DFT results

crystal	case	method	calculated direct band gap [eV]	E_strain [meV/atom]	shear stress [GPa]
C40 MoSi2	shear strain of +1.8% between the [1-100] and [0001] directions	hybrid DFT (HSE06)	1.113	2.193	2.963